First-principles data

Calculations on HfCl4 adsorbed on a full inhibitor layer of acetylacetone (enol) (bound by Hacac + OH* → C5H7O2* + H2O; 3.3 per nm²), less one molecule per cell, on amorphous HfO2 surface bearing 6.7 OH groups per nm² (slab cell with a surface area of 1.19 nm²) with HSE06-D3(BJ)//r²SCAN+rVV10 (remark: not checked against measurements; one patch of a glass that a learned potential made) yield an energy change on adsorption of the intact molecule (negative if bound) of -1.52 eV.
With optB88-vdW//r²SCAN+rVV10, we obtain for the reaction Ta(NMe2)5 → Ta(NMe2)4* + NMe2* (Ta(NMe2)5 = pentakis(dimethylamido)tantalum) at a full inhibitor layer of aniline (bound by aniline → C6H6N* + ½ H2; 5.4 per nm²) on bare copper(111) (slab cell with a surface area of 1.48 nm²) (remark: not checked against measurements; a higher saddle may lie on the way; a surface atom is drawn up, over an unknown barrier; an unconfirmed saddle) a transition-state energy relative to the separated reactants of 1.57 eV, an activation barrier from the adsorbed state of 2.43 eV and a change in transition-state energy due to the inhibitor (inhibited − uninhibited, most favorable site on each) of 1.50 eV.
With rev-vdW-DF2//r²SCAN+rVV10, we obtain for the reaction O-H* + MoCl5 → O-MoCl4* + HCl at a full inhibitor layer of acetic acid (bound by AcOH + OH* → C2H3O2* + H2O; 3.4 per nm²), less one molecule per cell, on amorphous WO3 with 4.1 OH/nm² (model of the native oxide on W) (slab cell with a surface area of 1.46 nm²) (remark: not checked against measurements; a product has no bond to the surface, and might desorb; may be too low, as electrons probably enter the slab's coarsely sampled conduction band; one patch of a glass that a learned potential made) a reaction energy from the separated reactants to the separated products of 0.29 eV.
Calculations on the reaction [C4H9S]* + HfCp2Me2 → Me* + [C4H9S]Hf(C5H5)2Me (HfCp2Me2 = bis(cyclopentadienyl)dimethylhafnium) at a full inhibitor layer of butanethiol (bound by BuSH → C4H9S* + ½ H2; 6.1 per nm²) on bare tungsten(110) (slab cell with a surface area of 1.48 nm²) with rev-vdW-DF2//r²SCAN+rVV10 (remark: not checked against measurements; from a constrained structure, not a true saddle) yield a transition-state energy relative to the separated reactants of 8.42 eV and an activation barrier from the adsorbed state of 8.81 eV.